With r2SCAN+rVV10, we obtain for the etch step (*Ge)2(*SiF)GeF + F2(g) → (*Ge)(*SiF)GeF2 + *GeF (F2 breaking the Ge-Ge back bond) on Si0.5Ge0.5(100)-(2×1) with one F per dimer atom (simulation cell with a 1.22 nm² cross-section parallel to the surface) (remark: one random arrangement of the alloy) a length of the new Ge-F bond in the product (shorter of two) of 1.72 Å and a length of the new Ge-F bond in the product (longer of two) of 1.80 Å.
With r2SCAN+rVV10, we obtain for the etch step (*Ge)3Ge(OH) + HF(g) → (*Ge)2GeF(OH) + *GeH (HF breaking the Ge-Ge back bond) on Ge(111), with one H on each top Ge atom (1.25 nm² cell) a newly formed Ge–F bond distance in the product state of 1.78 Å and a newly formed Ge–H bond distance in the product state of 1.54 Å.